DFT results

r2SCAN with HSE06 band edges gives the Hg_Mg defect in ordered Mg0.5Hg0.5SiP2 [I-4, tetragonal] (in the growth that favours it most) an E_f(q = +2, EF = E_VBM) of 0.48 eV, an E_f(q = +1, EF = E_VBM) of 0.11 eV and an E_f(q = 0, EF = E_VBM) of 0.05 eV. DFT (r2SCAN) predicts that the RhSbO4(100) surface [I41md, tetragonal] (terminated by O over RhSbO2) has a surface energy per unit area of 1.4 J/m². DFT (r2SCAN) gives N on O's site next to interstitial H in anatase TiO2 [I41/amd] (remark: the host may rearrange around N_O–H_i(+8); N_O–H_i(+8) may not be converged; N_O–H_i(+6) may not be converged) a transition level ε(8+/6+) measured from the VBM of 0.58 eV. r2SCAN with HSE06 band edges predicts that the S_N defect in Ag3NSeO3 [R3c, rhombohedral] has an unpaired electron count at charge +1 of 0.00, an unpaired electron count at charge 0 of 1 and an unpaired electron count at charge -1 of 0.00.